Computed values

crystal, space group, method, result, lab value
Nb3Sb (niobium antimonide), Pm-3n, DFT (r2SCAN), density 9.02 g/cm³; energy above competing phases -140 meV/atom; cohesive energy 5.80 eV/atom; states at Fermi level 0.33 per eV per atom, density 9.126 g/cm³ (β-W)
GaAl2P3 (gallium aluminum phosphide), Cc, DFT (r2SCAN), density 2.93 g/cm³; energy above competing phases 3 meV/atom; cohesive energy 4.03 eV/atom, -
NaZnAs (sodium zinc arsenide), P4/nmm, DFT (r2SCAN), density 4.48 g/cm³; energy above competing phases -94 meV/atom; cohesive energy 2.35 eV/atom, -
TlAuTe3 (thallium gold telluride), C2/c, r²SCAN+rVV10, density 8.08 g/cm³; energy above competing phases 28 meV/atom; cohesive energy 2.83 eV/atom, -
AgAu4, I4/m, r²SCAN+rVV10, density 17.34 g/cm³; energy above competing phases 3 meV/atom; cohesive energy 3.73 eV/atom; states at Fermi level 0.25 per eV per atom, -
Hf2TiO6, P21/c, DFT (r2SCAN), density 8.32 g/cm³; energy above competing phases 18 meV/atom; cohesive energy 7.45 eV/atom, -
Co8SbO4(PO4)3F4, P1, r²SCAN+U, density 4.56 g/cm³; energy above competing phases 54 meV/atom, -
AgCuAl2S4 (silver copper aluminum sulfide), I-42m, DFT (r2SCAN), density 3.73 g/cm³; energy above competing phases 39 meV/atom; cohesive energy 4.12 eV/atom, -
Y8Si7O25(NO3), Cm, r²SCAN0, density 4.09 g/cm³; energy above competing phases 77 meV/atom, -
In2MoO6 (indium molybdenum oxide), P42/mnm, r²SCAN+rVV10, density 6.37 g/cm³; energy above competing phases 47 meV/atom; cohesive energy 5.10 eV/atom, -
BaLa2F8 (barium lanthanum fluoride), C2/m, r²SCAN+rVV10, density 5.44 g/cm³; cohesive energy 6.05 eV/atom, -
lithium hexafluoroniobate (LiNbF6), R-3, r²SCAN+rVV10, density 3.59 g/cm³; energy above competing phases -81 meV/atom; cohesive energy 5.12 eV/atom, -